Computed values

r²SCAN run on wurtzite GaN doped with 41.7% Sc on the cation sites, with the dopants aligned in continuous columns along the c axis, stress-free, Ga28Sc20N48 cell (remark: not checked against measurements) finished: vL along c at constant D = 7.11 km/s
RPBE//rev-vdW-DF2 run on surface step CH2CH* + O* → CH2C* + OH* on the (111) face of molybdenum (remark: not checked against measurements) finished: reaction energy with each species adsorbed separately = 0.01 eV
r²SCAN run on In-Ga-Zn oxide (amorphous, 1:4:1 metal atomic ratio), O atom (bonded to 3 Ga; to 3 Ga and 1 Zn without the defect; 2.95 Å from the defect) at an O vacancy holding two H (charge 0; as two H on metals; the missing O was bonded to 1 In and 2 Ga; nearest metals Ga at 2.1 Å, Ga at 2.4 Å, In at 2.5 Å, Ga at 2.9 Å and Ga at 3.3 Å) (remark: such values missed their lab check; a learned potential made the glass) finished: nuclear quadrupole coupling constant C_Q of ¹⁷O = 4.09 MHz, asymmetry parameter of the nuclear quadrupole interaction = 0.22
LAK on r²SCAN geometries run on amorphous In-Ga-Zn oxide (In:Ga:Zn = 3:1:1), O atom (bonded to 1 In and 2 Ga; 1.79 Å from the defect) at interstitial H (charge +1; as a hydroxyl; nearest metals In at 2.6 Å, In at 2.7 Å, In at 2.8 Å, Ga at 2.8 Å and In at 3.0 Å) (remark: such values missed their lab check; a learned potential made the glass) finished: nuclear quadrupole coupling constant C_Q of ¹⁷O = 3.06 MHz
ωB97M-V//ωB97X-D3(BJ) run on gas-phase dissociative ionization e⁻ + W(NtBu)2(NMe2)2 → W(NtBu)(NMe2)2⁺ + NtBu + 2 e⁻ (remark: not checked against measurements) finished: thermodynamic energy threshold E_thr at 0 K = 11.04 eV
r²SCAN on HSE06 geometries run on beta-Si3N4 in P63/m, No. 176, chromium at the silicon position (Cr_{Si}), charge +1, spin 1/2, about Cs symmetry, nucleus: Si with 4 N at 1.72 to 1.76 Å, 2.96 Å from the atom with the most spin, mean of 2 alike finished: site spin magnetisation (Voronoi-cell integration) = 0.008 electrons
r²SCAN+rVV10 run on bare CoSi2(111), ending in a Si-Co-Si trilayer, O atom (bonded to H and C, and to Si of the surface) of intact adsorbed MeOH, coverage 0.91 per nm² finished: oxygen–hydrogen bond length = 0.97 Å, oxygen–carbon bond length = 1.46 Å, O–Si bond length to the surface = 1.91 Å, height relative to the topmost heavy atom of the surface before adsorption = 1.8 Å
HSE06 (partly with r²SCAN force constants) + T-matrix and Boltzmann transport run on 3C-SiC in F-43m, No. 216, tungsten at the carbon position (W_{C}), charge +2, W relaxed off the site, no free-carrier scattering (remark: the same calculation in r2SCAN missed its lab check on dopants that give free carriers; the defect's scattering is probably a little low; may not be converged in the phonon mesh; from a small supercell, whose images affect the defect strongly) finished: defect density required to reduce the lattice thermal conductivity by 10% at room temperature = 1e+18 cm^-3, defect density required to reduce the lattice thermal conductivity by 50% at room temperature = 2.1e+19 cm^-3
rev-vdW-DF2 run on Zr_Al in RuAl(100) (Al termination, depth 2.8 Å) finished: h_Zr above the clean-surface top atomic plane = -2.82 Å, Zr off-centering distance = 0.00 Å, nearest-neighbor Zr–Ru distance = 2.65 Å, nearest-neighbor Zr–Al distance = 2.93 Å, atoms-in-molecules (AIM) charge of zirconium = 1.44 e, maximum host-atom displacement = 0.12 Å
RPBE on rescaled PBEsol geometries run on Co in P63/mmc, No. 194, (0001) cleavage with V replacing Co atoms at the fracture plane, 4.78 V per nm² or 1 per 4 primitive cells of the plane, neutral cell, cut between atomic planes 1.98 Å apart (remark: the same calculation in PBEsol missed its lab check) finished: change in relaxed ideal work of fracture per V atom (energy at the new surface minus that in the bulk, negative if embrittling) = 0.17 eV, relative change in relaxed cleavage energy compared with the pristine crystal = 3.3 %
B2GP-PLYP-D3(BJ)//ωB97X-D3(BJ) run on Co(O)H⁻ formation by electron attachment to gas-phase Co(O)H2 with loss of a neutral hydrogen atom (remark: not checked against measurements; the double hybrid and the other functionals disagree; spin-contaminated; a species has a lower, rearranged form; the neutral has a lower form) finished: thermodynamic energy threshold E_thr at 0 K = -1.84 eV
r²SCAN + harmonic transition-state theory run on near-interface regular In–O bond, a-Al2O3 on a-InGaZnO4, 3.3 Å into the amorphous InGaZnO4 from interface 2, total charge 0, reaction: In-O + H2 → In-H + H-O (remark: one path at one site in one model; may include a change elsewhere in the stack; the products have a lower arrangement; only H's modes are counted, with one too many at the saddle; no tunnelling; not checked against measurements) finished: H/D KIE for the reverse step at 125 °C = 1.3, H/D KIE for the reverse step at 400 °C = 1.1